Computed values

compound & symmetry & case & theory & remark & result \\
\hline
wurtzite indium(III) nitride & - & Cl replacing N (Cl$_{N}$) & DD-RSH-CAM & a further charge may be stable; this method missed its lab check & highest thermodynamically stable charge state 2 e; lowest stable charge state q 0.00 e \\
rhombohedral antimony(III) telluride & R-3m & Ti interstitial (Ti$_{i}$) & r2SCAN+rVV10 with HSE06 band edges & a lower state may be missing; a charge may not be stable; a further charge may be stable; this method missed its lab check & highest thermodynamically stable charge state 3 e \\
rutile stannic oxide & - & Fe interstitial (Fe$_{i}$) & r2SCAN with HSE06 band edges & a lower state may be missing; a further charge may be stable & highest thermodynamically stable charge state 4 e; lowest stable charge state q 1 e \\
zeta-niobium(V) oxide & - & Cu interstitial (Cu$_{i}$) & HSE06 & a lower state may be missing; a charge may not be stable; the carriers may be the host's own; this method missed its lab check & highest thermodynamically stable charge state 5 e \\